First-principles data

r2SCAN+rVV10 gives the hexagonal NbN(10-10)/LiRhO2(10-14) interface (remark: this method failed a lab check: work of separation) a work of separation (WoS) of 3.05 J m⁻².
r2SCAN+rVV10 gives Pt(111)/X2 oxyorthosilicate-type Y2SiO5(−111) (remark: this method failed a lab check: a work of adhesion's change between two substrates) an interfacial cleavage energy of 1.21 J m⁻², a work of adhesion (capped at twice the metal surface energy) of 1.21 J m⁻² and a θ_c of 115 degrees.
r2SCAN+rVV10 predicts that the YRh2(110)/cubic GaN(110) interface (remark: this method failed a lab check: work of separation) has a work of separation (WoS) of 2.88 J m⁻².
r2SCAN+rVV10 gives the Ge(100)/CsH(100) interface a work of separation (WoS) of 0.97 J m⁻², a shortest nearest-neighbor distance across the interface of 1.58 Å and a dipole-induced potential shift at the interface of 2.82 eV.
r2SCAN+rVV10 predicts that the Rh(111)/Pd13Te3(111) interface has a work of separation (WoS) of 3.15 J m⁻², a shortest nearest-neighbor distance across the interface of 2.59 Å and an interfacial contact potential of 0.63 eV.
r2SCAN+rVV10 gives the Ca2Ta2O7(110)/CdCN2(01-12) interface a work of separation (WoS) of 0.78 J m⁻², a shortest nearest-neighbor distance across the interface of 2.19 Å and a dipole-induced potential shift at the interface of 0.23 eV.
r2SCAN+rVV10 predicts that Co(0001)/HfO2(110) (polar orthorhombic hafnia type) (remark: this method failed a lab check: a work of adhesion's change between two substrates) has an interfacial cleavage energy of 1.75 J m⁻², a work of adhesion (capped at twice the metal surface energy) of 1.75 J m⁻² and a θ_c of 108 degrees.
r2SCAN+rVV10 predicts that the Sb2Se3(100)/ZnSnAs2(110) interface has a work of separation (WoS) of 0.50 J m⁻², a shortest nearest-neighbor distance across the interface of 2.42 Å and a dipole-induced potential shift at the interface of -0.31 eV.
r2SCAN+rVV10 gives the XeF4(10-2)/BiScO3(010) interface a work of separation (WoS) of 1.34 J m⁻² and a shortest nearest-neighbor distance across the interface of 1.95 Å.
r2SCAN+rVV10 predicts that the RbCl(100)/cubic HfO2(110) interface has a work of separation (WoS) of 0.52 J m⁻², a shortest nearest-neighbor distance across the interface of 2.66 Å and a dipole-induced potential shift at the interface of -1.06 eV.
r2SCAN+rVV10 gives Pt(001)/Si-terminated X1 oxyorthosilicate-type La2SiO5(010) (remark: this method failed a lab check: a work of adhesion's change between two substrates) an interfacial cleavage energy of 1.07 J m⁻², a work of adhesion (capped at twice the metal surface energy) of 1.07 J m⁻² and a θ_c of 125 degrees.
r2SCAN+rVV10 gives the OsAl2(001)/MgRh2O4(100) interface a work of separation (WoS) of 4.34 J m⁻², a shortest nearest-neighbor distance across the interface of 1.70 Å and a dipole-induced potential shift at the interface of -1.74 eV.